- bare monoclinic ZrO2(-111), surface O atom (bonded to 2 Zr, and to Hf of the adsorbate; 0.1 Å above the adsorbate-free surface's top heavy atom) beside the adsorbed product of the step HfCl4 → HfCl3* + Cl*, coverage 0.75 per nm²: r2SCAN+rVV10 (remark: the product may have lower forms) shortest bond length O-Zr 2.20 Å, longest bond length O-Zr 2.23 Å, bond length O-Hf (to the adsorbate) 1.97 Å